1. Ga-doped 3C-SiC (F-43m, 4.5×10²⁰ cm⁻³, 0.926% of C sites substituted), non-SOC calculation, ordered array of neutral impurities, host at its undoped r2SCAN lattice constants: TASK on r2SCAN geometries (remark: not checked against measurements) magnetic moment per impurity atom 1 μ_B, site-projected magnetic moment of Ga 0.23 μ_B, mag. moment on the atoms bonded to Ga 0.17 μ_B